* F on O's site in amorphous In-Ga-Zn oxide (In:Ga:Zn = 5:1:3), at an O site originally bonded to Ga at 1.88 Å, In at 2.16 Å, In at 2.18 Å, In at 2.23 Å: DD-PBE0 (remark: a learned potential made the glass; not checked against measurements; one site in one model) O-vacancy filling reaction energy vs. ½F2 (q_empty = 0, q_filled = +1, EF at CBM, favorable below zero) -4.38 eV, O-vacancy filling reaction energy vs. ½F2 (q_empty = +2, q_filled = +1, EF at CBM, favorable below zero) -4.18 eV
* InGaZnO4 (P2/m), N–Li complex (N_O–Li_Zn), Ga and Zn ordered in rows, charge +3, C1 symmetry, atom: the defect's Li, with 2 O, 1 N and 1 Ga as neighbours: DFT-r2SCAN (remark: further local modes may be missing) highest local vibrational mode (LVM) frequency with only this atom allowed to move 653 cm^-1, single-atom vibrational frequency along the axis of intermediate stiffness with all other atoms frozen 587 cm^-1, Einstein-oscillator wavenumber ν̃_E for one atom vibrating along its axis of smallest force constant in an otherwise rigid lattice 334 cm^-1